First-principles data

crystal; case; method; remark; result
CH₃CCHC(CH₃)O on Al-terminated RuAl(100); -; rev-vdW-DF2; this method missed its lab check; E_f [CH₄(g)/H₂O(g)/H₂(g) reference] 3.81 eV
CHCHCHCHCHCC adsorbed on Cu(111); -; rev-vdW-DF2; this method missed its lab check; formation energy relative to CH₄(g) and H₂(g) 10.14 eV
molecular N₂ at an interstitial site in a-In₂O₃; site next to a void, relaxing at q = 0 to an N₂ molecule with no N–metal bonds, Fermi level at the CBM, referenced to gas-phase N₂; r2SCAN; "a learned potential made the glass; not checked against measurements; without dispersion; one site in one model"; E^f (q = 0) 0.75 eV
CH₂N/TiSi(210) adsorption system (Si-terminated surface, crystal axes chosen so that b < c < a); -; r2SCAN+rVV10//rev-vdW-DF2; the same calculation in rev-vdW-DF2 missed its lab check; E_f [CH₄(g)/NH₃(g)/H₂(g) reference] 0.87 eV
Al(CH₃CH(CH₂)CH₃)3I adsorbed on a (110)-oriented, aluminum-terminated Al₃Ti substrate; -; r2SCAN+rVV10//rev-vdW-DF2; the same calculation in rev-vdW-DF2 missed its lab check; formation energy relative to Al(s), CH₄(g), HI(g) and H₂(g) 6.16 eV
Mo(NH2)Cp adsorbed on Mo/N-terminated β-Mo2N(001); -; rev-vdW-DF2; this method missed its lab check; formation energy relative to Mo(s), CH₄(g), NH₃(g) and H₂(g) 3.55 eV
interstitial O in amorphous In-Ga oxide (In:Ga = 1:2); at a site where it rests at charge 0 as a peroxide ion, with O bonded to Ga at 2.01 Å, Ga at 2.10 Å, In at 2.45 Å, and O bonded to Ga at 1.94 Å, In at 2.33 Å, Fermi level at the conduction band minimum, against ½O2; HISS; "a learned potential made the glass; not checked against measurements, and a related check on crystals missed; a single hole may be bound too weakly; one site in one model"; E^f (q = -1) -0.21 eV
Ni(dmap) adsorbed on Ni/Si-terminated NiSi(010) (axes b < a < c); dmap: 1-dimethylamino-2-propoxide; RPBE//rev-vdW-DF2; the same calculation in rev-vdW-DF2 missed its lab check; ΔE_form, energy zero set by solid Ni and CH₄, H₂O, NH₃ and H₂ gases 4.08 eV
CCHCHCHC adsorbed on Ir(211); -; optB88-vdW//rev-vdW-DF2; the same calculation in rev-vdW-DF2 missed its lab check; formation energy relative to CH₄(g) and H₂(g) 4.48 eV
CN adsorbed on Rh(111) precovered with 4.0 C per nm²; 1.01 nm² cell; optB88-vdW//rev-vdW-DF2; "the same calculation in rev-vdW-DF2 missed its lab check on clean surfaces; the layer rearranges into a higher form than its reference, and a lower one may exist"; "E_f [CH₄(g)/NH₃(g)/H₂(g) reference] 2.58 eV; change in adsorption energy relative to the clean surface (positive = weaker binding) 0.39 eV"
SiClI₂ on Si-terminated CoSi₂(111); -; r2SCAN+rVV10//rev-vdW-DF2; the same calculation in rev-vdW-DF2 missed its lab check; E_f (vs. HCl(g), SiH₄(g), HI(g), H₂(g)) -3.64 eV
interstitial fluorine in amorphous indium gallium zinc oxide (In:Ga:Zn = 2:1:1); fluoride site in the -1 state, F–cation distances 2.05 Å (Ga) and 2.41 Å (In), E_F at the CB edge, ref. ½F₂; r2SCAN; "a learned potential made the glass; not checked against measurements; one site in one model"; E^f (q = -1) -2.72 eV
one Cl atom replacing one O atom in amorphous In-Ga-Zn oxide (In:Ga:Zn atomic ratio 5:1:6); where the host O had bonds of 1.84 Å to Ga and 2.06 and 2.16 Å to In, Fermi level at the bottom of the conduction band, with respect to 1/2 Cl₂ and 1/2 O₂; HSE06; "a learned potential made the glass; not checked against measurements; one site in one model"; E^f (q = +1) 1.88 eV
BO adsorbed on Si-terminated C54-TiSi2(111); -; optB88-vdW//rev-vdW-DF2; the same calculation in rev-vdW-DF2 missed its lab check; E_f [BH₃(g)/H₂O(g)/H₂(g) reference] -1.49 eV
one added water molecule (whole or as two hydroxyls) in amorphous In-Ga-Zn oxide (In:Ga:Zn = 1:3:2); mean over sites beside voids, Fermi level at the conduction band minimum, against water vapour; HSE06; "a learned potential made the glass; not checked against measurements, and a related check on crystals missed; without dispersion"; "formation energy (charge 0, as two hydroxyls) -0.77 eV; formation energy (charge 0, as a whole molecule) -0.27 eV"
CH₂C(C)N* on the Si-terminated hexagonal MoSi₂(101̄1) surface; -; r2SCAN+rVV10//rev-vdW-DF2; the same calculation in rev-vdW-DF2 missed its lab check; E_f [CH₄(g)/NH₃(g)/H₂(g) reference] 4.05 eV